## Al3PAs2 (space group P3m1)
LDA results
enthalpy of formation: -0.51 eV atom⁻¹

## Sn$_2$PdAgNi$_4$ (space group #160)
PET-OMat-S (machine-learned potential) results
enthalpy of formation: -0.05 eV atom⁻¹

## VHfN$_2$ (space group #187)
PET-OMAD-S (machine-learned potential) results
enthalpy of formation: -1.49 eV atom⁻¹

## FeNiLi$_2$O$_4$ (space group #119)
GGA-PBE results
enthalpy of formation: -1.44 eV atom⁻¹